Computed values

When a substitutional mercury impurity at the indium site in ordered In$_{0.5}$Ga$_{0.5}$Sb (C222) (1 in 8) is calculated with vdW-DF-cx (remark: doubtful: it includes the strain energy of another functional's geometry), the substitution energy is -0.06 eV.

We ran MACE-MPA-0 (machine-learned potential) on Au$_{3}$In$_{2}$NiPd$_{3}$ (Cm) and found that its ΔE$_{f}$ is -0.27 eV per atom.